With rev-vdW-DF2, we obtain for the band of the Si-O stretch of OH bonded to Si (mixed with the motion of the slab's own bonds; 2 modes per cell) at the reacting site before the step O-HfCl3* + NH3 → O-HfCl2(NH2)* + HCl (earlier: HfCl4 binds at O-H and loses Cl as HCl) on SiO<sub>2</sub>(101) (α-cristobalite, 4.9 single silanols/nm²) (slab model with a cell area of 1.6 nm²) (remark: not checked against measurements) an IR intensity per cell with the field normal to the surface of 2.4 km/mol.